Calculated properties

* cubic antiperovskite Ca3BiN, (110) slab: r²SCAN IP 1.99 eV
* KLiTe [P4/nmm], (001) slab: r²SCAN IP 3.29 eV
* wurtzite AlN [P6_3mc], (10-10) slab: r2SCAN+rVV10 IP 5.83 eV; vs observed: AlN (P63mc): ionisation energy = 9.5 eV (air-exposed epitaxial film, unchanged after sputter and anneal, synchrotron ARUPS)
* AgGa5S8 [P-42m], (001) slab: r²SCAN IP 5.47 eV
* NaAgF4 [I4/mcm], (100) slab: r²SCAN IP 9.05 eV
* Sc2(SeO3)2(SeO4) [P2_1/c], (100) slab: r2SCAN+rVV10 IP 7.69 eV
* HgAs2O6 [P-31m], (10-12) slab: r²SCAN IP 7.63 eV
* InAl2N3 [Cmc2_1], (130) slab: r²SCAN IP 5.37 eV
* K2BaSb2O7 [I4/mmm], (001) slab: r²SCAN IP 4.61 eV
* BaSO4 [I4_1/amd], (001) slab: r²SCAN IP 6.48 eV
* ErZnAsO [P4/nmm], (102) slab: r²SCAN (remark: 4f levels left out) IP 3.88 eV
* SrDy2O4 [Pnma], (001) slab: r²SCAN (remark: 4f levels left out) IP 5.36 eV
* ZnCrF5 [C2/c], (110) slab: r2SCAN+U IP 8.00 eV
* BaSeF [Cmce], (311) surface: r2SCAN+rVV10 IP 3.96 eV
* LiCaAs [Pnma], (210) slab: r²SCAN IP 4.27 eV
* Ra2GaSbS5 [Pnma], (011) slab: r2SCAN+rVV10 IP 4.81 eV
* BaMg2S3 [Immm], (010) slab: r²SCAN IP 4.94 eV
* LiSi2P3 [Cc], (010) slab: r²SCAN IP 4.99 eV
* Cs2CoF5 [P4/mmm], (100) surface: r²SCAN IP 4.51 eV
* NaCaBr3 [R-3], (0001) slab: r²SCAN IP 8.14 eV
* cubic antiperovskite Ca3SbN, (110) slab: r²SCAN IP 1.95 eV
* AsTeBr [C2/m], (20-1) slab: r2SCAN+rVV10 IP 5.67 eV
* LaMoO4 [C2/c], (010) surface: r²SCAN IP 3.87 eV
* ScSeS [P-1], (011) slab: r2SCAN+rVV10 IP 6.19 eV